At the r²SCAN ΔSCF on r²SCAN+rVV10 geometries level, a Ge atom (bonded to 4 Cl, and to Si of the surface) of intact adsorbed GeCl4 on bare NiSi(010), in the setting Pnma, whose b is the shortest axis (coverage 0.89 per nm²) (remark: not checked against measurements; the thin slab distorts; the surface is metastable, as it has a lower form; partly dissociated, with a bond stretched by over 18%; a 3p hole stands in for the 3d one; at best metastable, as a reacted form is lower) shows a Ge 3d5/2 BE shift from Ge with 4 bonded Cl neighbors in GeCl$_4$ vapor (WF of the adsorbate-free surface added) of -4.26 eV, a germanium 3d5/2 chemical shift (initial-state part, relative to germanium bonded to 4 Cl in GeCl$_4$ vapour, after adding the work function of the surface without adsorbates) of -1.21 eV and a final-state (FS) term of the Ge 3d5/2 CLS (ref. Ge bound to 4 Cl in GeCl$_4$ gas, adsorbate-free surface WF added) of -3.05 eV.